Calculated properties

When cubic Al16Rh7Zr6 (space group Fm-3m) is calculated with r²SCAN, the electronic DOS at the Fermi energy is 0.49 per eV per atom.
When cubic ZnAuAgHf (space group F-43m) is calculated with r²SCAN, the electronic DOS at the Fermi energy is 0.34 per eV per atom.
When Sr2Rh4Bi3Sb (space group P-4m2) is calculated with r²SCAN, the electronic DOS at the Fermi energy is 0.53 per eV per atom.
When orthorhombic Al2GaRuSc3Ge2 (space group Amm2) is calculated with r²SCAN, the electronic DOS at the Fermi energy is 0.23 per eV per atom.